Q: What does r²SCAN+rVV10 give for BrClMg (P2₁/m)?
A: The calculated band-gap energy is 5.5 eV.

Q: What does HSE06 give for Br₆Cs₂NaSb (Fm3̄m)?
A: The calculated band-gap energy is 3.2 eV.

Task: estimate the HSE06 result for Ba₃Pd₄Sb₄ (C2/m).
Answer: calculated band-gap energy 0.0 eV

Task: estimate the r²SCAN+U result for Fe4B6O12S (Cm).
Answer: calculated band-gap energy 2.9 eV

Q: What does HSE06 give for AgLa₂NaSe₄ (P2/m)?
A: The calculated band-gap energy is 2.5 eV.

Q: What does HSE06 give for YbAl3AmO7 (Cmm2)?
A: The calculated band-gap energy is 0.1 eV.

Q: What does HSE06 give for MnO₂₄P₆Ti₅ (P1)?
A: The calculated band-gap energy is 1.4 eV.

Q: What does GW (G0W0@r²SCAN) give for LaAu3Sc4O12 (Im-3)?
A: The calculated band-gap energy is 3.8 eV.

Q: What does HSE06 give for BiO₈SbY₂ (Cmmm)?
A: The calculated band-gap energy is 1.9 eV.

Q: What does r2SCAN give for Fe₄HfTi (P3̄m1)?
A: The calculated band-gap energy is 0.0 eV.

Q: What does r²SCAN+rVV10 give for Br₈CsGa₂Hg (R3̄)?
A: The calculated band-gap energy is 0.4 eV.

Task: estimate the r²SCAN+rVV10 result for C₅H₅Cl₂Ru (C2/c).
Answer: calculated band-gap energy 1.1 eV